{"formula": "Al(C2H5)3Cl* on Al/Ni-terminated NiAl(110)", "xc": "rev-vdW-DF2", "shortest bond from adsorbate C to surface Al [Å]": 2.10, "shortest bond from adsorbate Cl to surface Al [Å]": 2.52, "longest Al-C bond length within the adsorbate [Å]": 2.33, "longest C-C bond length within the adsorbate [Å]": 1.54, "Al-Cl bond length within the adsorbate [Å]": 2.29}
{"formula": "surface-bound CH3C on aluminum-terminated θ-CuAl2(001)", "xc": "rev-vdW-DF2", "shortest bond from adsorbate C to surface Al [Å]": 2.00, "C-C bond length within the adsorbate [Å]": 1.53, "C-H bond length within the adsorbate [Å]": 1.10}
{"formula": "CH3CHC adsorbed on Al-terminated RuAl(100)", "xc": "rev-vdW-DF2", "shortest bond from adsorbate C to surface Al [Å]": 1.94, "shortest bond from adsorbate C to surface Ru [Å]": 2.20, "longest C-C bond length within the adsorbate [Å]": 1.51, "longest C-H bond length within the adsorbate [Å]": 1.11}
{"formula": "COH adsorbed on Al/Sc-terminated Al3Sc(111)", "xc": "rev-vdW-DF2", "shortest bond from adsorbate C to surface Al [Å]": 1.98, "shortest bond from adsorbate C to surface Sc [Å]": 2.25, "shortest bond from adsorbate O to surface Sc [Å]": 2.24, "C-O bond length within the adsorbate [Å]": 1.44, "O-H bond length within the adsorbate [Å]": 0.98}
{"formula": "Ti(CH3)2Cp2 adsorbed on Al-terminated Al3Ti(110) precovered with 2.7 CH3CH(CH2)CH3 per nm²", "case": "1.87 nm² cell", "xc": "rev-vdW-DF2", "remark": "the program warned about an electronic state; an adsorbed state may be short-lived; it may split as it lands", "shortest bond from adsorbate C to surface Al [Å]": 2.10, "longest Ti-C bond length within the adsorbate [Å]": 2.42, "longest C-C bond length within the adsorbate [Å]": 1.42}
{"formula": "C2H5/Al3Ta(110) (Al-terminated)", "xc": "rev-vdW-DF2", "shortest bond from adsorbate C to surface Al [Å]": 2.02, "longest C-H bond length within the adsorbate [Å]": 1.11, "C-C bond length within the adsorbate [Å]": 1.53}
{"formula": "C2H5 adsorbed on Al-terminated γ-TiAl(110)", "xc": "rev-vdW-DF2", "shortest bond from adsorbate C to surface Al [Å]": 2.01, "C-H bond length within the adsorbate [Å]": 1.10, "C-C bond length within the adsorbate [Å]": 1.53}